Calculated properties

Mg2In2Se4S (space group P-3m1, trigonal), (0001) facet by r2SCAN → specific surface energy 0.03 J/m2
Y2Pt (space group Pnma), (010) surface by r2SCAN → specific surface energy 1.11 J/m2